DFT results

[DFT-PBEsol] titanium molybdenum nitride Ti7MoN8 [Fm-3m, No. 225]: bulk modulus = 311 GPa
[DFT (r2SCAN)] dysprosium scandium niobium oxide Dy2ScNbO7 [Imma, No. 74]: bulk modulus = 183 GPa
[DFT (r2SCAN)] vanadium telluride V5Te8 [C2/m, No. 12]: bulk modulus = 49 GPa
[r²SCAN+rVV10] scandium copper telluride Sc7Cu2Te2 [Imm2, No. 44]: bulk modulus = 76 GPa
[DFT (r2SCAN)] copper titanium telluride Cu2TiTe3 [C2/m, No. 12]: bulk modulus = 46 GPa
[r²SCAN+rVV10] gadolinium lead antimonide Gd4PbSb2 [I-42d, No. 122]: bulk modulus = 66 GPa
[r²SCAN+rVV10] niobium gallium carbide MAX phase: bulk modulus = 193 GPa
[DFT (r2SCAN)] platinum silver silicide Pt5AgSi [P4/mmm, No. 123]: bulk modulus = 218 GPa
[r²SCAN+rVV10] cadmium thiogermanate [Cc, No. 9]: bulk modulus = 44 GPa
[r²SCAN+rVV10] YCuSb2 [P4/nmm]: bulk modulus = 79 GPa
[r²SCAN+rVV10] α-strontium carbodiimide: bulk modulus = 58 GPa
[DFT (r2SCAN)] half-Heusler ScNiSb [F-43m, No. 216]: bulk modulus = 113 GPa
[r²SCAN+rVV10] In2SbSe [P4/mmm]: bulk modulus = 62 GPa
[r²SCAN+rVV10] tantalum cobalt silicide TaCoSi [Pnma, No. 62]: bulk modulus = 258 GPa
[DFT (r2SCAN)] intermetallic MgTiPt2 [Fm-3m, No. 225]: bulk modulus = 171 GPa
[DFT (r2SCAN)] yttrium gallium arsenide Y2GaAs [Cmcm, No. 63]: bulk modulus = 75 GPa
[DFT (r2SCAN)] ordered GeSe0.5S0.5 [P21/m, No. 11]: bulk modulus = 23 GPa
[DFT (r2SCAN)] ordered NbW0.5Mo0.5 [Fm-3m, No. 225]: bulk modulus = 235 GPa
[DFT (r2SCAN)] Cd2Sn2Sb3As [C2, No. 5]: bulk modulus = 45 GPa
[DFT (r2SCAN)] Mg2InSbN4 [Pmn21, No. 31]: bulk modulus = 131 GPa
[DFT (r2SCAN)] lutetium tungsten oxide LuWO4 [P2/c, No. 13]: bulk modulus = 176 GPa
[r²SCAN+D4] BiSiTe3 [P-31m, No. 162]: bulk modulus = 21 GPa
[r²SCAN+rVV10] strontium calcium phosphide Sr2Ca2P3 [C2/m, No. 12]: bulk modulus = 45 GPa
[DFT (r2SCAN)] tungstia [P21/c, No. 14]: bulk modulus = 47 GPa
[DFT (r2SCAN)] lithium copper sulfide LiCu2S2 [P-3m1, No. 164]: bulk modulus = 62 GPa
[DFT (r2SCAN)] La3CSb [P4/mbm]: bulk modulus = 67 GPa
[DFT (r2SCAN)] Ag2HfF6 [P-62m]: bulk modulus = 89 GPa
[DFT (r2SCAN)] hexagonal ZrO [P-62m]: bulk modulus = 211 GPa
[r²SCAN+rVV10] silver bismuth telluride Ag3BiTe4 [R3m, No. 160]: bulk modulus = 48 GPa
[r²SCAN+U+rVV10] Cr2O(PO4) [C2/c, No. 15]: bulk modulus = 166 GPa
[r²SCAN+rVV10] Sb3AsTe6 [R3m, No. 160]: bulk modulus = 32 GPa
[r²SCAN+rVV10] nickel gallium telluride NiGa2Te4 [P-3m1, No. 164]: bulk modulus = 32 GPa